Calculated properties

Ca2LaH7 (P3m1, No. 156) by r²SCAN -> D_calc 3.00 g/cm^3, atomisation energy per atom 3.10 eV atom⁻¹
B2 rubidium hydride, carriers: holes by PBEsol, with the gap widened to HSE06's -> electronic dielectric constant with a scissor shift to the HSE06 band gap 3.0, static relative permittivity εr with the bandgap opened to match HSE06 12.8